First-principles data

## clean Mo(110), surface Mo atom (bonded to H and 10 Mo, and to Si of the adsorbate; level with the adsorbate-free surface's top heavy atom; one of 2 alike) beside intact adsorbed SiH2(NEt2)2, adsorbate coverage of 0.65 per nm²
PBEsol ΔSCF on r2SCAN+rVV10 geometries results
remark: its lab check passed, but had no case like this; at best metastable, as a reacted form is lower
core-level Mo 3d5/2 binding energy (from the Fermi level, calibrated to one measured line): 227.55 eV
core-level Mo 3d5/2 binding-energy shift (relative to the substrate's own line): -0.35 eV

## W(110), with half a layer of O in threefold hollows (2×1), Mo atom (in C5MoO5; bonded to 5 C, and to O of the surface) of reacted Mo(CO)6 (split into C5MoO5 (on O) and CO (on W)), coverage 0.88 per nm²
r2SCAN ΔSCF on r2SCAN+rVV10 geometries results
remark: its lab check passed, but had no case like this; its calibration, in a metal, may not carry over; other products may be lower; less sure for a transition metal in a compound
core-level Mo 3d5/2 binding energy (from the Fermi level, calibrated to one measured line): 228.10 eV

## F/a-SiO2 at 4.1 F atoms nm⁻², Mo atom (in C8H24MoN4; bonded to 4 N, and to 2 O of the surface) of reacted Mo(NMe2)4 (inserted into a surface Si-O bond), adsorbate coverage of 0.69 per nm²
HSE06 ΔSCF on r2SCAN+rVV10 geometries results
remark: its lab check passed, but had no case like this; one small patch, and a learned potential made the glass; the surface is metastable, as it has a lower form; its calibration, in a metal, may not carry over; other products may be lower; less sure for a transition metal in a compound
core-level Mo 3d5/2 binding energy (from the vacuum level of the adsorbate-free surface, calibrated to one measured line): 234.66 eV

## bare β-Ga2O3(010), Mo atom (bonded to 6 C, and to Ga of the surface) of intact adsorbed Mo(CO)6, coverage 0.73 per nm²
PBEsol ΔSCF on r2SCAN+rVV10 geometries results
remark: its lab check passed, but had no case like this; the surface is metastable, as it has a lower form; its calibration, in a metal, may not carry over; less sure for a transition metal in a compound
core-level Mo 3d5/2 binding energy (from the vacuum level of the adsorbate-free surface, calibrated to one measured line): 234.77 eV

## OH/H-terminated AlN(10-10) (one OH on each top-layer Al, one H on each top-layer N), Mo atom (bonded to 2 O and 2 Cl, and to 2 O of the surface) of intact adsorbed MoO2Cl2, adsorbate coverage of 1.08 per nm²
r2SCAN ΔSCF on r2SCAN+rVV10 geometries results
remark: its lab check passed, but had no case like this; the surface is metastable, as it has a lower form; its calibration, in a metal, may not carry over; less sure, as electrons probably drifted into a level that the hole pulls down; functionals disagree widely; less sure for a transition metal in a compound
core-level Mo 3d5/2 binding energy (from the vacuum level of the adsorbate-free surface, calibrated to one measured line): 237.37 eV